Computed values

Compound & System & Method & Remark & Electron trapping cross-section at 300 K, direct multiphonon mechanism, trap charge +1 before capture [cm²] & Direct multiphonon-emission cross section for valence-band hole capture at 300 K, q = 0 [cm²] \\
\hline
c-elemental silicon & substitutional Ir impurity (Ir$_{\mathrm{Si}}$), spin magnetic moments of 0 and 1 μB in charge states +1 and 0, respectively & DD-r2SCAN + one-dimensional multiphonon theory with HSE06 coupling & from an extrapolated curve; other routes probably dominate; such values missed their lab check badly, and real capture can be far faster & 2.5e-18 & 6.1e-21 \\